First-principles data

According to HSE06+SOC, the Cl_i^0 defect in CsMnBiCl6 [P312, #149] (calculated in a cell of 27 atoms) has a calculated gap between filled and empty levels of 1.717 eV, a net spin moment of the cell of 13.99 μB, a largest spin moment on one atom of 4.574 μB and a largest orbital moment on one atom, in size of 0.006 μB. According to DFT-PBEsol, the Zn_Au defect in Zr3Au2Al [Fd-3m, #227] (1-in-8 replacement) has a calculated gap between filled and empty levels of 0.000 eV. At the r2SCAN+rVV10 level, the Ar_i^0 defect in ZrVO4 [C2/m, #12] (calculated in a cell of 36 atoms) shows a calculated gap between filled and empty levels of 0.956 eV. At the DSH level, the V_F^0 defect (site 4 of 6) in K2AsHF6 [P1, #1] (calculated in a cell of 30 atoms) shows a calculated gap between filled and empty levels of 5.607 eV, a net spin moment of the cell of 1 μB and a largest spin moment on one atom of 0.173 μB. At the DD-RSH-CAM level, Na2AgTlF6 [R3, #146] shows a calculated gap between filled and empty levels of 5.851 eV. According to DFT-r2SCAN, a neutral Sn-on-Ge antisite (site 2 of 3) in SnGe3S2Se2 [R3m] (32-atom cell) (remark: doubtful: it relaxed to a cell whose proportions differ from the given one's by over 8%) has a calculated gap between filled and empty levels of 0.159 eV. At the DFT-PBEsol level, FrZnAs [P63/mmc] shows a calculated gap between filled and empty levels of 0.028 eV. According to r2SCAN+D3(BJ)-ATM, the Zn_Ga defect (3-fold site) in MoGa3 [P42/mnm, #136] (1-in-24 replacement) has a calculated gap between filled and empty levels of 0.000 eV.